Calculated properties

Calculations on a HoCuSi(10-12) slab (P63/mmc, No. 194) (outermost layer CuSi, subsurface 2 Ho) with r2SCAN meta-GGA yield a displacement of surface silicon atoms away from the middle of the slab of -0.33 Å and a displacement of surface copper atoms away from the middle of the slab of -0.79 Å. With r2SCAN meta-GGA, we obtain for a Ti3Se4(20-1) slab (C2/m, No. 12) (outermost layer Se, subsurface Se and Ti) a displacement of surface selenium atoms away from the middle of the slab of 0.02 Å. With HSE06 hybrid DFT, we obtain for the (100) facet of VO(AsO4) (Pnma, No. 62) (outermost layer O, subsurface O2As, from the bulk band edges) an E_vac − E_VBM of 10.07 eV. With r2SCAN meta-GGA, we obtain for a Tb3NiSi2(101) slab (Pnma, No. 62) (outermost layer Tb, subsurface Tb and TbSi) a work function of 2.97 eV. Calculations on La on Ca's site in Ca5Si2O8(CO3) (P21/c) (site 4e at 0.04 0.06 0.26, in the growth that favours it most) with r2SCAN with HSE06 band edges yield an energy of formation for net charge +1 with the electron chemical potential at the VBM of -2.86 eV, an energy of formation for net charge 0 with the electron chemical potential at the VBM of 2.10 eV and an energy of formation for net charge -1 with the electron chemical potential at the VBM of 6.77 eV. Calculations on Na on Sr's site in SrNiF6 (R-3m) with r2SCAN with HSE06 band edges (remark: further charges may be stable) yield a zero-phonon transition energy for electron capture by the q = 0 defect of 2.69 eV, a reorganization energy for electron capture by the q = 0 defect of 0.79 eV, an average phonon energy for electron capture in charge state 0 of 44 meV, a Huang–Rhys factor S (lower bound, electron capture, q = 0) of 17.9, a classical nonradiative multiphonon (NMP) barrier for electron capture in charge state 0 of 1.16 eV and an emission peak energy for radiative electron capture in charge state 0 of 1.91 eV. With r2SCAN+U, we obtain for a Sr2V3O8(110) slab (C2/m, No. 12) (outermost layer O, subsurface O and SrV) a calculated surface band gap of 0.57 eV. Calculations on a missing Mg atom in MgTe2O5 (Pbcn, No. 60) with r2SCAN with HSE06 band edges yield a (0/-1) acceptor level above the valence band of 0.05 eV, a (0/-1) acceptor level below the conduction band of 3.32 eV, a (-1/-2) double acceptor level above the valence band of 0.19 eV and a (-1/-2) double acceptor level below the conduction band of 3.18 eV. Calculations on Cl on the N site in La(CN2)Cl (P21/m, No. 11) (Wyck. 2e, frac. coords [0.12, 0.25, 0.88]) with HSE06 hybrid DFT yield a (0/-2) transition level above the valence band of 3.77 eV, a (0/-2) transition level below the conduction band of 0.89 eV, a (-2/-4) transition level above the valence band of 4.20 eV and a (-2/-4) transition level below the conduction band of 0.46 eV. With HSE06 hybrid DFT, we obtain for Na replacing Y in C-type Y2O3 (on the 8a site, fractional coordinates 0, 0, 0) a zero-phonon transition energy for electron capture by the q = -1 defect of 4.53 eV, a reorganization energy for electron capture by the q = -1 defect of 1.30 eV, an average phonon energy for electron capture in charge state -1 of 47 meV, a Huang–Rhys factor S (lower bound, electron capture, q = -1) of 27.4, a classical nonradiative multiphonon (NMP) barrier for electron capture in charge state -1 of 2.01 eV and an emission peak energy for radiative electron capture in charge state -1 of 3.23 eV. With HSE06 hybrid DFT, we obtain for Mg on Lu's site in scheelite-type LuVO4 (I41/a) a (+1/-1) transition level above the valence band of 1.02 eV and a (+1/-1) transition level below the conduction band of 3.16 eV. Calculations on an ordered GeSe1.5S0.5(40-1) slab (Cm, No. 8) (outermost layer Se, subsurface Se, from the bulk band edges) with r2SCAN+rVV10 yield an electron affinity (EA) of 4.62 eV. With r2SCAN+rVV10 with HSE06 band edges, we obtain for a missing H atom in C2H10N2O6P2Zn2 (P21/c, No. 14) (4e site (0.14, 0.58, 0.93), in equilibrium with the decomposition products of the host) (remark: further charges may be stable) an energy of formation for net charge +1 with the electron chemical potential at the VBM of -1.08 eV, an energy of formation for net charge 0 with the electron chemical potential at the VBM of 1.71 eV and an energy of formation for net charge -1 with the electron chemical potential at the VBM of 6.83 eV. With r2SCAN with HSE06 band edges, we obtain for Ni replacing Nb in Sr4AlNbO8 (P21/c, No. 14) a (+1/0) donor level above the valence band of 0.95 eV, a (+1/0) donor level below the conduction band of 3.66 eV, a (0/-1) acceptor level above the valence band of 1.03 eV, a (0/-1) acceptor level below the conduction band of 3.57 eV, a (-1/-2) double acceptor level above the valence band of 2.56 eV and a (-1/-2) double acceptor level below the conduction band of 2.05 eV. Calculations on N on O's site next to a vacancy of O in anatase TiO2 (I41/amd) with HSE06 hybrid DFT (remark: a level of N_O–v_O may be missing) yield a metastable (+6/+5) transition level above the valence band of 2.54 eV, a metastable (+6/+5) transition level below the conduction band of 1.10 eV, a metastable (+5/+4) transition level above the valence band of 1.70 eV, a metastable (+5/+4) transition level below the conduction band of 1.95 eV, a metastable (+4/+3) transition level above the valence band of 2.16 eV and a metastable (+4/+3) transition level below the conduction band of 1.49 eV. Calculations on a NZP-type BaTi4(PO4)6(0001) slab (outermost layer Ti, subsurface 3 O) with r2SCAN meta-GGA yield a displacement of surface titanium atoms away from the middle of the slab of -0.49 Å. With r2SCAN+U+rVV10, we obtain for an In2CrTiF8(010) slab (P-1, No. 2) (outermost layer a half layer of In, subsurface 2 F) an average surface stress (f_xx + f_yy)/2 (positive in tension) of 0.4 N/m. With r2SCAN meta-GGA, we obtain for the (110) surface of Sc3ZnO (Pm-3m) (ending in ScZnO over 2 Sc and, on the other side, ending in 2 Sc over ScZnO) a surface energy averaged over both terminations of 1.75 J m-2 and a directionally averaged mean tensile surface stress f of 1.5 N/m. With r2SCAN meta-GGA, we obtain for the (100) surface of CdSiAs2 (P-4m2) (ending in CdAs over SiAs and, on the other side, ending in SiAs over CdAs) a surface energy averaged over both terminations of 0.52 J m-2 and a directionally averaged mean tensile surface stress f of 1.2 N/m. Calculations on a chemically disordered alloy of (Al0.875Sc0.125)2O3 (R-3c, No. 167) with HSE06 hybrid DFT yield a calculated VBM–CBM gap of 6.87 eV. Calculations on the (110) surface of Mo2Cu3Ga8 (I-43d) (ending in CuGa2 over Cu2Ga2) with r2SCAN meta-GGA yield a work function of 4.28 eV. With r2SCAN meta-GGA, we obtain for the (100) surface of Ca5Zn4 (C2/m) (ending in Ca over Ca and Zn) a specific surface energy of 0.56 J m-2. With r2SCAN meta-GGA, we obtain for a neutral missing Ta atom in SrBi2Ta2O9 (Aea2, No. 41) (μ_Ta at the Ta-rich limit) (remark: Another defect let the crystal relax to a form that is 5 meV per atom lower, so the crystal is unstable at 0 K) a defect formation energy of 14.95 eV. Calculations on a Ba3InP3(101) slab (Pnma, No. 62) (outermost layer Ba (out of Ba2P), subsurface BaP (out of Ba2P) and P) with r2SCAN+rVV10 yield a specific surface energy of 0.63 J m-2. With r2SCAN+U, we obtain for an Y2CuFeO6(11-3) slab (P21/c, No. 14) (outermost layer O, subsurface 3 O) a displacement of surface oxygen atoms away from the middle of the slab of -0.13 Å. With r2SCAN with HSE06 band edges, we obtain for Cr on Ga's site in Ag2GaAlS4 (I-4) (in the growth that favours it most) an energy of defect formation with the Fermi level at the gap centre of 1.22 eV. With r2SCAN with HSE06 band edges, we obtain for Si on Ga's site in La2GaN3 (C2/c) (in equilibrium with the phases into which the crystal would decompose) an energy of formation for net charge +1 with the electron chemical potential at the VBM of -1.82 eV and an energy of formation for net charge 0 with the electron chemical potential at the VBM of 0.80 eV. With DD-RSH-CAM, we obtain for interstitial Nb in InNbO4 (P2/c) a ZPL (h⁺ capture at q = +4) of 3.30 eV, a Franck–Condon shift for hole capture at charge +4 of 1.38 eV, a ⟨ħω⟩ (h⁺ capture, initial q = +4) of 71 meV, a lower bound on the Huang–Rhys factor S for hole capture in charge state +4 of 19.5, a classical NMP hole-capture barrier (initial charge state +4) of 0.67 eV and a luminescence band maximum for radiative capture of a hole by the defect with charge +4 of 1.92 eV. Calculations on a BiInS3(103) slab (Pnma, No. 62) (outermost layer S, subsurface 3 S, from the bulk band edges) with HSE06 hybrid DFT yield an electron affinity (EA) of 4.71 eV. Calculations on Ga on the Si site in BaGa2Si2O8 (C2/c, No. 15) (frac. coords [0.14, 0.07, 0.9], Wyckoff symbol 8f) with r2SCAN with HSE06 band edges yield a number of unpaired electrons in the +2 charge state of 1, a number of unpaired electrons in the +1 charge state of 0.00, a number of unpaired electrons in the 0 charge state of 1 and a number of unpaired electrons in the -1 charge state of 0.00. Calculations on Cr replacing Zn in ordered Cd0.25Zn0.75Se (Amm2, No. 38) (4e (0.5, 0.25, 0.25), under optimal growth conditions for forming this defect) with r2SCAN+rVV10 with HSE06 band edges yield an energy of formation for net charge +2 with the electron chemical potential at the VBM of 0.31 eV, an energy of formation for net charge +1 with the electron chemical potential at the VBM of 0.15 eV, an energy of formation for net charge 0 with the electron chemical potential at the VBM of 0.80 eV and an energy of formation for net charge -1 with the electron chemical potential at the VBM of 2.72 eV. Calculations on a Cr3Al(111) slab (Pm-3n, No. 223) (outermost layer a half layer of Cr, subsurface Al) with r2SCAN meta-GGA yield a displacement of surface chromium atoms away from the middle of the slab of -0.12 Å.